Crystal  Space group  Case  Theory  Remark  Mg 2p binding energy shift with respect to the pristine bulk [eV]  Initial-state Mg 2p binding-energy shift with respect to the pristine crystal [eV]  Final-state contribution to the Mg 2p core-level shift relative to the perfect crystal [eV]
MgO  Fm-3m  Al on Mg's site next to N on O's site, charge 0, atom: Mg with 1 N at 2.07 Å and 5 O at 2.11 to 2.14 Å, 2.1 Å from the defect  r²SCAN ΔSCF  such values missed their lab check, which had only other elements; the frozen core may make Mg's shifts 10 to 20% too large  -0.53  -0.44  -0.09